DFT results

[r2SCAN+rVV10] otherwise Cl-passivated Si(001)-(2 × 1) surface, reaction SiCl4(g) → SiCl3* + Cl* (dissociative adsorption) at the two atoms of one dimer (bare Si and bare Si), lateral cell size 2.36 nm²: Si-Si distance at the transition state (a bond that the reaction forms) = 3.18 Å, saddle-point distance R(Cl···Si) of the bond formed in the reaction = 2.24 Å, saddle-point distance R(Si···Cl) of the bond broken in the reaction = 2.28 Å
[DD-PBE0 on HSE06 geometries] beta-Si3N4, (Ti_Si–H_i) defect complex, charge 0, spin 1/2, about Cs symmetry, nucleus: Ti with 5 N at 1.91 to 2.54 Å and 1 H at 2.32 Å, part of the defect and with the most spin (remark: not checked against measurements): CQ(⁴⁷Ti) = 51.8 MHz